Computed values

When the (010) face of Ga$_{4}$Se$_{3}$Te$_{3}$ (space group Cm) (4.0 Å thick) is calculated with HSE, the electron affinity is 3.62 eV.
We ran r²SCAN+D3(BJ) on Ti$_{2}$PdS$_{6}$ (space group P$\bar{1}$) (remark: doubtful) and found that its harmonic average of the effective mass of holes over crystal directions is 1.071 m_0.
We ran HSE on the (100) face of Hf$_{2}$CN (space group P4/nmm) (4.8 Å thick) and found that its calculated energy gap is 0.00 eV.
We ran DD-RSH-CAM on Ge$_{9}$Si$_{5}$ (space group Cm) and found that its calculated largest gap near E$_{F}$ is 0.994 eV and its calculated E$_{gap}$ (HOMO-LUMO) is 0.994 eV.
We ran r²SCAN+SOC on $\mathrm{Bi_{Na}}$ in body-centered cubic sodium (1/32 substitution) (remark: doubtful: the k-mesh, or the interpolation on it, may be too coarse) and found that its density of electronic states g(E) within roughly 0.4 eV on either side of the Fermi level is 0.466 states/eV per atom.
When $\mathrm{Se_{Te}}$ in TeI$_{4}$ (tellurium tetraiodide) (space group P$\bar{1}$) (1/6 substitution) is calculated with PET-OMat-S+D3(BJ) (machine-learned potential), the substitutional energy is 0.83 eV.
When $\mathrm{Zn_{i}}^{0}$ in Cd$_{5}$ZnS$_{5}$Te (space group P3m1) (periodic cell with 36 atoms) is calculated with B3PW91, the calculated largest gap near E$_{F}$ is 1.094 eV and the calculated E$_{gap}$ (HOMO-LUMO) is 1.094 eV.
We ran optPBE-vdW on $\mathrm{V_{Pt}}^{0}$ in SrMgPt$_{2}$Sn (space group I$\bar{4}$m2) (supercell size: 25 atoms, reference: pure elements) (remark: doubtful: it includes the strain energy of another functional's geometry) and found that its defect formation energy is 2.03 eV.
When MoRh4 (space group I4/m) is calculated with GGA-PBEsol, the wavenumber of the lowest-lying optical phonon at the Brillouin zone centre (negative if imaginary) is 142.4 cm-1.
When $\mathrm{Zr_{Hf}}$ (next to 9 Au and 1 Pd) in Hf$_{2}$PdAu$_{3}$ (space group P4mm) (1/8 substitution) is calculated with r²SCAN, the a is 3.526 Å, the c is 8.675 Å, the ⟨d$_{NN}$⟩ (dopant site, 10-fold coordination) is 2.900 Å and the per-atom volume change ΔV/V$_{0}$ is 0.280 %.
We ran GGA-PBEsol on Ge2C (space group P21) and found that its density of electronic states g(E) within roughly 0.4 eV on either side of the Fermi level is 0.177 states/eV per atom.
When the (10-10) surface of ScPtNiGa (space group P63mc) (7.2 Å film) is calculated with HSE (remark: doubtful: it includes the strain energy of another functional's geometry), the surface formation energy is 1.97 J/m².
When $\mathrm{Sc_{Tl}}^{0}$ (site 2 of 2) in RbScTl$_{2}$I$_{6}$ (space group R3) (supercell size: 30 atoms, reference: pure elements) is calculated with r²SCAN, the defect formation energy is 0.15 eV.
When the (001) face of WNiSi (space group Pnma) (3.5 Å thick) is calculated with r²SCAN+rVV10, the calculated energy gap is 0.00 eV.
We ran GGA-PBEsol on the (100) face of B11 TiAu (5.0 Å thick) and found that its density of electronic states g(E) within roughly 0.2 eV on either side of the Fermi level is 1.459 states/eV per atom.
When the (001) face of MgB$_{4}$ (magnesium tetraboride) (space group Pnma) (7.4 Å thick) is calculated with GGA-PBEsol, the work function is 3.88 eV.